DFT results

crystal	space group	functional	result	experiment
VRe2O9	Cmc21	r²SCAN+U+rVV10 shifted to the HSE06 gap	n(0) 2.04; optical dielectric constant 4.18; real refractive index (589 nm) 2.12; long-wavelength birefringence 0.034; Δn(589 nm) 0.028; Abbe number V$_{d}$ 17	-
As$_{2}$CuK$_{4}$Rb	P6$_{3}$/mmc	r²SCAN+rVV10 shifted to the HSE06 gap	n(0) 2.41; optical dielectric constant 5.79; real refractive index (589 nm) 3.10; long-wavelength birefringence 0.449; Δn(589 nm) 1.026; E$_{onset}$ (direct absorption, α = 1/μm) 1.69 eV	-
Br$_{2}$O$_{2}$ScV	Pmm2	r²SCAN+U+rVV10 shifted to the HSE06 gap	n(0) 1.99; optical dielectric constant 3.96; real refractive index (589 nm) 2.04; long-wavelength birefringence 0.166; Δn(589 nm) 0.198; Abbe number V$_{d}$ 19	-
orthoferrite YbFeO3	Pnma	r²SCAN+U shifted to the HSE06 gap	n(0) 2.10; optical dielectric constant 4.42; real refractive index (589 nm) 2.16; long-wavelength birefringence 0.050; Δn(589 nm) 0.066; Abbe number V$_{d}$ 23	size of the birefringence 0.042 (orthorhombic perovskite, at 633 nm)
trigonal Br₈Co₂LiRb₃	P3̄m1	r²SCAN+U+rVV10 shifted to the HSE06 gap	n(0) 1.73; optical dielectric constant 2.98; real refractive index (589 nm) 1.76; long-wavelength birefringence 0.027; Δn(589 nm) 0.029; Abbe number V$_{d}$ 30	-
Li$_{2}$MnO$_{4}$Ti	I$\bar{4}$m2	r²SCAN+U shifted to the HSE06 gap	n(0) 2.20; optical dielectric constant 4.85; real refractive index (589 nm) 2.50; long-wavelength birefringence 0.093; Δn(589 nm) 0.074; E$_{onset}$ (direct absorption, α = 1/μm) 2.30 eV	-
CaCl$_{3}$H	P2$_{1}$/c	r²SCAN+rVV10 shifted to the HSE06 gap	n(0) 1.74; optical dielectric constant 3.04; real refractive index (589 nm) 1.77; long-wavelength birefringence 0.175; Δn(589 nm) 0.186; Abbe number V$_{d}$ 46	-
AgBr$_{5}$RbSc	C2/c	r²SCAN+rVV10 shifted to the HSE06 gap	n(0) 1.90; optical dielectric constant 3.61; real refractive index (589 nm) 1.97; long-wavelength birefringence 0.047; Δn(589 nm) 0.060; Abbe number V$_{d}$ 18	-
O$_{7}$Pr$_{2}$Si$_{2}$	P2$_{1}$/c	r²SCAN shifted to the HSE06 gap	n(0) 1.75; optical dielectric constant 3.06; real refractive index (589 nm) 1.77; long-wavelength birefringence 0.005; Δn(589 nm) 0.005; Abbe number V$_{d}$ 57	-
LiHoW2O8	P2/c	r²SCAN shifted to the HSE06 gap	n(0) 2.08; optical dielectric constant 4.33; real refractive index (589 nm) 2.13; long-wavelength birefringence 0.098; Δn(589 nm) 0.106; Abbe number V$_{d}$ 31	-
monoclinic AlScBi₂O₆	P2₁/c	r²SCAN shifted to the HSE06 gap+SOC	n(0) 2.50; optical dielectric constant 6.26; real refractive index (589 nm) 2.65; long-wavelength birefringence 0.057; Δn(589 nm) 0.068; Abbe number V$_{d}$ 13	-
tremolite Ca$_{2}$H$_{2}$Mg$_{5}$O$_{24}$Si$_{8}$	-	r²SCAN shifted to the HSE06 gap	n(0) 1.60; optical dielectric constant 2.56; real refractive index (589 nm) 1.61; long-wavelength birefringence 0.016; Δn(589 nm) 0.017; Abbe number V$_{d}$ 80	refractive index 1.616 (tremolite, single crystal, at 589 nm, single listed index), size of the birefringence 0.028 (tremolite, single crystal, at 589 nm, maximum birefringence)
InNaTe	Cmcm	r²SCAN+rVV10 shifted to the HSE06 gap	n(0) 3.80; optical dielectric constant 14.4; real refractive index (589 nm) 2.77; long-wavelength birefringence 2.418; Δn(589 nm) 1.809; E$_{onset}$ (direct absorption, α = 1/μm) 0.46 eV	-
Cs4HfTe4	I-42m	r²SCAN+rVV10 shifted to the HSE06 gap	n(0) 2.08; optical dielectric constant 4.31; real refractive index (589 nm) 2.23; long-wavelength birefringence 0.012; Δn(589 nm) 0.010; Abbe number V$_{d}$ 8.1	-
C$_{3}$H$_{10}$CaCl$_{2}$N$_{2}$O$_{4}$	P$\bar{1}$	r²SCAN+rVV10 shifted to the HSE06 gap	n(0) 1.60; optical dielectric constant 2.55; real refractive index (589 nm) 1.61; long-wavelength birefringence 0.147; Δn(589 nm) 0.155; Abbe number V$_{d}$ 52	-
MgS	Pm$\bar{3}$n	r²SCAN+rVV10 shifted to the HSE06 gap	n(0) 1.81; optical dielectric constant 3.28; real refractive index (589 nm) 1.86; Abbe number V$_{d}$ 26; E$_{onset}$ (direct absorption, α = 1/μm) 4.17 eV; calculated absorption threshold measured from the band-gap energy 0.09 eV	MgS (B1, Fm-3m): refractive index 2.271 (at 589 nm); MgS (rock-salt, Fm-3m): electronic permittivity 5.11